Q: What does MACE-MPA-0 (machine-learned potential) give for rhombohedral SnSi3O6 (R3) (R3 order with 54% unlike pairs) (remark: doubtful: it includes the strain energy of another functional's geometry)?
A: The energy relative to the R3 ordering with 46% unlike pairs is -493.0 meV/atom.

Q: What does r²SCAN give for Mg2HfGeO6 (R3) (R3 order with 23% unlike pairs)?
A: The energy relative to the R3 ordering with 46% unlike pairs is 68.62 meV/atom.